Computed values

With r²SCAN, we obtain for substitutional barium in carbon (C) (space group Fd-3m, cubic) (net charge -2 e) a direction-independent on-site spring constant k of barium of 35.9 eV/Å².